DFT results

wurtzite AlN (P63mc), vanadium (V, which isn't a vacancy) on Al's site, charge 0, spin 1, about C3v symmetry, nucleus: Al with 4 N at 1.88 to 1.90 Å, 3.13 Å from the atom with the most spin, mean of 6 alike by r2SCAN on HSE06 geometries => quadrupole coupling eQVzz/h of ²⁷Al 1.71 MHz, net spin on the atom (in its Voronoi cell) 0.006 electrons